Computed values

When a Nb atom (bonded to 5 F, and to O of the surface) of intact adsorbed NbF5 on α-cristobalite SiO2(101) with 4.9 single silanols per nm² (coverage 0.61 per nm²) is calculated with r2SCAN on r2SCAN+rVV10 geometries (remark: less sure, as electrons probably drifted into a level that the hole pulls down), the Bader charge on Nb in the core-hole state, including the charge of the hole is 3.02 e and the Bader electrons gained by the adsorbate upon core-hole creation (overestimates the charge transfer) is 0.18.
We ran r2SCAN on r2SCAN+rVV10 geometries on a surface W atom (bonded to 10 W, and to C of the adsorbate; 0.1 Å above the adsorbate-free surface's top heavy atom; one of 2 alike) beside the adsorbed product of the step CoCp(CO)2 → Co(C5H5)(CO)* + CO* on adsorbate-free W (110) facet (coverage 0.88 per nm²) (remark: the product may have lower forms) and found that its ground-state partial charge on W from Bader analysis is 0.29 e, its Bader charge on W in the core-hole state, including the charge of the hole is -0.29 e and its initial-state ΔBE(W 4f7/2) range across like atoms (max − min) is 0.17 eV.
When polar orthorhombic (Pca21) Hf0.5Zr0.5O2 with Al on 6.25% of the cation sites, Ge on 3.12% of the cation sites and compensating vacancies on 1.56% of the O sites (stress-free, one quasi-random Zr15Hf14Al2GeO63 cell, uniform polarization reversal through the tetragonal structure) is calculated with r2SCAN (remark: not checked against measurements; the tetragonal structure is distorted), the polarisation switching barrier is 51.9 meV per formula unit, the end-point energy difference of the switching path (final minus initial) at fixed dopant arrangement is 47.2 meV per formula unit and the spontaneous polarization Ps (half the switched charge along c) is 35.8 μC/cm2.
We ran LAK on r2SCAN geometries on a Zn atom (bonded to 4 O; to 5 O without the defect; 2.39 Å from the defect) at an O vacancy (charge +2; the missing O was bonded to 1 In and 3 Zn; nearest metals Zn at 2.2 Å, In at 2.2 Å, Zn at 2.4 Å, Zn at 2.5 Å and Zn at 3.3 Å) in InGaZnO₄ in the amorphous state (remark: such values missed their lab check; a learned potential made the glass; the sign means little, as η is near 1) and found that its C_Q(⁶⁷Zn) is -16.0 MHz.
We ran r2SCAN on S substituting for Si at the coincidence interface of tetragonal MoSi2(110) with Si-terminated 3C-SiC(111) (one solute atom per 0.71 nm², matched at 4:9 surface cells, rotated by 0.1°, SiC strained by -2% and -2.3%) (remark: this method missed its lab check; an idealized interface, with no sites tried inside the SiC; includes a transfer of charge that parted faces wouldn't have) and found that its change in Griffith work of interfacial separation per solute atom (Rice-Wang, negative if embrittling), solute on the SiC fracture surface is -1.17 eV and its areal change in work of separation caused by the solute (negative if embrittling), solute on the SiC fracture surface is -0.26 J m⁻².
We ran r2SCAN on N-adsorbed IrAl(110) surface in the CsCl structure, 1 N atom per cell (101 Å² surface cell) (remark: not checked against measurements; a wider cell would probably scatter more) and found that its k∥-conserving fraction of electron reflection is 0.92 and its probability of electron reflection into another band is 0.06.
We ran ωB97M-V//ωB97X-D3(BJ) on gaseous MnCpF (name: (cyclopentadienyl)fluoromanganese) (remark: spin-contaminated) and found that its C 2p contribution to the orbital from which the electron is removed in vertical ionisation is 80 %, its Mn 3d contribution to the orbital from which the electron is removed in vertical ionisation is 15 % and its RMS radius of the orbital vacated by vertical ionization is 1.8 Å.
We ran scalar-relativistic CCSD(T) on a pair of neutral Mg and I atoms in vacuum (lowest electronic state found, relative to the separate atoms) (remark: not checked against measurements) and found that its interatomic potential at 1.8 Å is 4.358 eV, its interatomic potential at 2 Å is 0.539 eV, its interatomic potential at 2.2 Å is -1.250 eV and its interatomic potential at 2.4 Å is -1.945 eV.
When the addition channel of the gas-phase VOCl₃ + NH₃ reaction leading to V(NH₂)(OH)Cl₃ is calculated with ωB97M-V//ωB97X-D3(BJ) (remark: not checked against measurements), the 298 K activation enthalpy for the singlet channel measured from the separated-reactant asymptote is 172.9 kJ/mol.
When gaseous CoFCl2 (name: dichlorofluorocobalt) is calculated with ωB97X-D3(BJ), the harmonic vibrational frequency of mode 1 of 6 (ascending order) is 111 1/cm, the harmonic vibrational frequency of mode 2 of 6 (ascending order) is 130 1/cm, the harmonic vibrational frequency of mode 3 of 6 (ascending order) is 144 1/cm, the harmonic vibrational frequency of mode 4 of 6 (ascending order) is 411 1/cm, the harmonic vibrational frequency of mode 5 of 6 (ascending order) is 477 1/cm and the harmonic vibrational frequency of mode 6 of 6 (ascending order) is 716 1/cm.
When the reaction SiH2Cl2(g) → SiHCl2* + H* (dissociative adsorption) at the two atoms of one dimer (bare Si and bare Si) on clean Si(001)-(2×1) with a subsurface As atom under the reaction site (2.36 nm² cell) is calculated with r2SCAN+rVV10, the ΔZPE‡ (transition state minus adsorbed state) is -0.01 eV, the ΔE_ZPE of the TS with respect to the separated reactants is -0.01 eV, the ΔZPE_ads before reaction is 0.00 eV and the change in the product's energy relative to the separated reactants on including ZPE is 0.02 eV.
When B_Si at the (111) extrinsic stacking fault in silicon (Fd3̄m, #227) (charge -1) is calculated with PBEsol on rescaled r2SCAN geometries (VASP) (remark: not checked against measurements), the ΔE_seg (site adjacent to the fault plane, nearest position, negative = segregation favored) is 0.010 eV and the ΔE_seg (most favorable site near the fault, negative = segregation favored) is 0.009 eV.
When an unsupported 3.04-nm-thick nanosheet with (100) faces, made of rhodium metal (Fm3̄m, #225) (16 atomic layers, 300 K, current along [001]) is calculated with RPBE on rescaled r2SCAN geometries (remark: not checked against measurements), the width-normalized ballistic conductance is 73.0 G₀/nm, the specific ballistic conductance Gb/A is 1.84 ×10¹⁵ S/m², the ballistic G/A as a fraction of the bulk value is 0.788 and the relative conductivity σ/σ_bulk (constant-τ approximation, same τ for both) is 0.630.
We ran r2SCAN+rVV10 on La,Nb co-doped antipolar orthorhombic Pbca HfO₂ with 6.25% La and 6.25% Nb on the cation sites (stress-free, one quasi-random Hf28La2Nb2O64 cell) (remark: not checked against measurements) and found that its E − E_Pca2_1 is -17.4 meV per formula unit.
When the reaction Si-O + HCl → Si-Cl + H-O of one molecule with one Si-O bond in organosilicate glass (SiCOH) with CH3/Si = 1/3 (Si₃₀C₁₀O₅₅H₃₀ model) (at one 1.63 Å bond picked as typical, with the attacked Si bonded to 3 O and 1 C, and the leaving O to 2 Si at an angle of 144° to the bond) is calculated with r2SCAN on r2SCAN+rVV10 geometries (remark: barely checked against measurements; the glass is a bond-switching model; probably about 0.2 eV too low, to judge by coupled cluster on molecules; the highest of 2 saddles), the E(TS) − E(free molecule) − E(empty glass) is 1.89 eV and the E_act with respect to the molecule's most favorable state next to the bond is 1.38 eV.
When the gas-phase reaction MoO2Br2 + Si(OH)2(OSiH3)2 → MoO(OSi(OH)(OSiH3)2)(OH)Br2 (second reactant: a molecular model of a geminal silanol; surface modeled: silica) is calculated with PW6B95-D3(BJ)//ωB97X-D3(BJ) (remark: not checked against measurements), the 298 K activation enthalpy for the singlet channel measured from the separated-reactant asymptote is 48.9 kJ/mol.